First-principles data

[PET-OMat-S (machine-learned potential)] Mn3PtCo2Sb3 in P3m1, #156: second-order elastic constant C44 = 44.88 GPa
[PET-MAD-S 1.6 (machine-learned potential)] MgZnSe2 in R-3m: second-order elastic constant C44 = 29.45 GPa, Hill-averaged Poisson ratio = 0.307, polycrystalline longitudinal sound velocity = 4.666 km/s, transverse elastic wave velocity in the polycrystal = 2.460 km/s, Debye temperature (elastic) = 303.0 K